We ran r²SCAN shifted to the HSE06 gap on monoclinic HoMoO₄Cl [C2/m, No. 12] (remark: 4f levels left out) and found that its onset of direct absorption at 1 per μm is 4.41 eV, its computed onset above band gap is 0.63 eV, its onset of direct absorption at 10 per μm is 5.04 eV, its direct absorption at 589 nm is 0.00 per μm and its efficiency of an ideal solar cell 0.5 μm thick by direct absorption is 0.0 %.